{"formula": "NiRhB", "sg": "C2/m", "xc": "r2SCAN", "electric field gradient Vzz at Ni [×10²¹ V/m²]": -2.84, "quadrupole asymmetry parameter for nickel": 0.26, "Ni quadrupolar coupling constant CQ (absolute value) [MHz]": 11.1, "highest zero-field quadrupole resonance frequency of the Ni nuclei [MHz]": 5.63, "electric field gradient Vzz at Rh [×10²¹ V/m²]": -1.75, "quadrupole asymmetry parameter for rhodium": 0.56}
{"formula": "RbNaAl2Br8", "sg": "R-3", "xc": "r2SCAN+rVV10", "number of 4p electrons per rubidium atom in filled states": 6.0, "rubidium 4p band centre (filled states only, valence band top at zero) [eV]": -9.11, "number of 3p electrons per aluminum atom in filled states": 1.6, "number of 4p electrons per bromine atom in filled states": 5.5, "bromine 4p band centre (filled states only, valence band top at zero) [eV]": -1.22}
{"formula": "CuSc5Se4", "sg": "I4/m", "xc": "r2SCAN", "Cu 3d contribution to N(EF) in states per eV per Cu atom": 0.058, "Sc 3d contribution to N(EF) in states per eV per Sc atom": 0.45, "Se 4p contribution to N(EF) in states per eV per Se atom": 0.038}
{"formula": "FePd6Al", "sg": "Cmmm", "xc": "r2SCAN", "magnetic moment [Bohr magnetons per atom]": 0.54}
{"formula": "K2Fe(CO3)2", "sg": "C2/m", "xc": "r2SCAN+U", "me* [m₀]": 6.20}
{"formula": "Li2GaAlO4", "sg": "Pmn21", "xc": "r2SCAN shifted to the HSE06 gap", "direct absorption onset at α = 1 μm⁻¹ [eV]": 5.89, "calculated absorption onset relative to the band gap [eV]": 0.17, "direct absorption onset at α = 10 μm⁻¹ [eV]": 6.46, "direct-transition absorption coefficient α(589 nm) [per μm]": 0.00, "ideal solar conversion efficiency of a 0.5 micron thick PV cell without phonon-assisted absorption [%]": 0.0}
{"formula": "W2RuPt", "sg": "P4/mmm", "xc": "r2SCAN", "elastic stiffness constant C11 [GPa]": 467, "elastic stiffness constant C12 [GPa]": 298, "elastic stiffness constant C13 [GPa]": 220, "elastic stiffness constant C33 [GPa]": 545, "elastic stiffness constant C44 [GPa]": 220, "elastic stiffness constant C66 [GPa]": 288}
{"formula": "CsNaGe2", "sg": "P21/c", "xc": "r2SCAN shifted to the HSE06 gap", "index of refraction at 589 nm approximately perpendicular to the bc-plane": 3.95, "b-axis refractive index at 589 nm": 4.11, "principal index of refraction at λ = 589 nm with vibration direction 6° from c": 4.39}